r²SCAN with spin–orbit coupling predicts that YCoGe2 (Cmcm) (remark: not checked against measurements) has a λ of 0.403, a transport electron-phonon coupling constant λ$_{tr}$ along a of 0.386, a transport e-ph coupling strength in the b direction, λ$_{tr}$,b of 0.410, a λ$_{tr}$,c of 0.403 and a logarithmic average phonon frequency ω$_{log}$ of 14.8 meV.